First-principles data

[HSE] 3C-SiC (F-43m), Cu on Si's site, 3C polytype, charge -2, spin 1/2, about C1 symmetry, nucleus: C with 3 Si at 1.80 to 1.82 Å and 1 Cu at 2.04 Å, 2.04 Å from the atom with the most spin: ¹³C Fermi contact term a = 8.11 MHz, anisotropic ¹³C HFC A_aniso (A∥ = A_iso + 2A_aniso) = 4.90 MHz, Voronoi spin population of the atom = 0.045 electrons, net s-electron spin within the atom's projector augmented-wave sphere = 0.002 electrons, p-orbital spin population in the atom's PAW sphere = 0.024 electrons
[PBEsol on HSE06 geometries] C (Fd-3m), Pt on C's site, charge -2, spin 1, about C3v symmetry, nucleus: C with 3 C at 1.47 to 1.50 Å and 1 Pt at 1.89 Å, 1.89 Å from the atom with the most spin, mean of 3 alike (remark: the ground state is unsure): ¹³C Fermi contact term a = 5.86 MHz, anisotropic ¹³C HFC A_aniso (A∥ = A_iso + 2A_aniso) = 12.5 MHz, Voronoi spin population of the atom = 0.211 electrons